Computed values

formula & symmetry & system & method & remark & result & expt. \\
\hline
Cu$_{3}$BaO$_{4}$ & Cmmm & - & PBEsol+DMFT & - & largest persistent d-electron local moment in the paramagnet 0.460 Bohr magnetons; largest instantaneous d-electron local moment 0.910 Bohr magnetons; quasi-particle mass in units of the bare band mass 3.147 & - \\
Hg2SSe & P3m1 & - & PET-MAD-S 1.6 (machine-learned potential) & - & elastic stiffness c44 12.23 GPa; Poisson's ratio (Voigt–Reuss–Hill average) 0.370; longitudinal sound speed in the polycrystalline material 3.007 km/s; polycrystalline transverse sound velocity 1.366 km/s; Debye temperature from elastic constants 151.1 K & - \\
gupeiite (triiron silicide) & - & - & DFT (PBEsol) & - & lattice parameter a 5.529 Å; density 7.689 g cm⁻³; mean nearest-neighbour distance 2.394 Å; minimum first-shell coordination distance d$_{min}$ of Fe 2.394 Å; first-shell Fe bond distance (max.) 2.394 Å & a = 5.67 Å (gupeiite), density 7.191 g/cm³ (single crystal, 293 K) \\
BaCuZn2 & Cmcm & +1% biaxial strain in the (100) plane & r2SCAN meta-GGA & doubtful: the average over energy may be far from the value at the Fermi level itself, and can even change the other way & electronic density of states near the Fermi level (within about 0.2 eV) 0.446 states/eV per atom & - \\
Cd$_{3}$Au$_{4}$Sc$_{2}$ & P$\bar{3}$m1 & - & r2SCAN meta-GGA & - & bulk modulus 101 GPa & - \\
YGe$_{2}$ & I4$_{1}$/amd & +1% (001) biaxial strain & BLYP & - & calculated VBM–CBM gap 0.00 eV & unstrained YGe2 (Cc (tetragonal), I41/amd): band gap 0 eV (a metal, no gap) \\
Pb$_{2}$NiSr & Cmcm & - & r2SCAN meta-GGA & - & lattice parameter a 4.789 Å; cell parameter along the b axis 18.71 Å; lattice constant c 4.765 Å; density 8.722 g cm⁻³; mean nearest-neighbour distance 2.822 Å; minimum first-shell coordination distance d$_{min}$ of Sr 3.545 Å & - \\
FeSi$_{2}$ (iron disilicide) & C2/m & - & HISS & - & structural energy difference relative to the Cmce form 91.59 meV per atom & - \\
TiNb2Ir4Al & R-3m & - & PET-OMat-S (machine-learned potential) & - & elastic stiffness c11 268.1 GPa; elastic stiffness c12 276.7 GPa; elastic stiffness c13 146.4 GPa; elastic stiffness c33 290.9 GPa; elastic stiffness c44 -372.3 GPa & - \\
Cu$_{3}$Ni$_{2}$Co$_{2}$ & Imm2 & under uniaxial strain of -1% in the [001] direction & r2SCAN meta-GGA & - & average volume per atom 11.0 Å^3/atom & - \\
ZnAu$_{2}$MgBa & F222 & ordered F222 structure & BEEF-vdW & - & electronic density of states near the Fermi level (within about 0.4 eV) 0.463 states/eV per atom & - \\
CrCsTe$_{2}$ & R3m & under 2 GPa & DFT-LDA & - & magnetic moment per atom 0.75 μB/atom & - \\